Computed values

Q: What does r2SCAN+rVV10 give for Pca2₁ Hf0.5Zr0.5O2 with 6.25% Er on cation sites, compensated by vacancies on 1.56% of O sites ((001) film at +2% biaxial strain, one quasi-random Hf15Zr15Er2O63 cell) (remark: not checked against measurements)?
A: The a-axis lattice parameter is 5.366 Å, the unit-cell parameter b is 5.156 Å and the lattice constant c is 5.030 Å.

Task: estimate the r2SCAN+rVV10 result for h-BN-like Ga0.75Sc0.25N with 16.7% B substitution on the cation sublattice, layers constrained to be planar (stress-free, one quasi-random Ga28Sc12B8N48 cell) (remark: not checked against measurements).
Answer: a-axis lattice parameter 3.266 Å and lattice constant c 4.872 Å

Q: What does DFT (r2SCAN) give for YRhSn (P-62m)?
A: The a-axis length is 7.562 Å and the lattice parameter c is 3.807 Å.
In experiments on it, a = 7.54, c = 3.77 Å (Fe2P type, X-ray diffraction).

Q: What does r2SCAN+rVV10 give for wurtzite Zn0.67Mg0.33O with Al on 12.5% of the cation sites and compensating vacancies on 6.25% of the cation sites (stress-free, one quasi-random Zn23Mg16Al6O48 cell) (remark: not checked against measurements)?
A: The a-axis lattice parameter is 3.223 Å and the lattice constant c is 5.082 Å.